First-principles data

the aqueous cleavage of the Si-Br bond of Si(SiH3)3-Br (a cluster model of silicon after a halogen's etch) by water (helped by F⁻) (3 added explicit waters, c(etchant) = 1 mol/L, along the associative path) was studied in r2SCAN-D4/SMD//B3LYP-D4 (remark: this method missed its lab check; in ωB97M-V/SMD it lies below a neighboring minimum, so is no barrier from that side), where its relative Gibbs energy of TS2 at 25 °C (Si-Br cleavage and 2 H transfers, separated reactants set to zero) equals 1.6 kJ mol⁻¹.

An O atom (bonded to 3 In; 2.98 Å from the defect) at an O vacancy holding two H (charge +2; as one H on metal and a hydroxyl; the missing O was bonded to 4 In; nearest metals In at 2.0 Å, In at 2.1 Å, In at 2.7 Å, In at 2.8 Å and In at 3.8 Å) in amorphous In₂O₃ was studied in r2SCAN meta-GGA (remark: not checked against measurements; a learned potential made the glass; without the cell's charged background, about 0.2 eV higher per unit of positive charge; with the core hole its sign may differ), where its ΔEB(O 1s, initial state) with respect to the pristine-film O average equals -0.51 eV and its change in the atom's initial-state O 1s binding energy on introducing the defect equals 0.05 eV.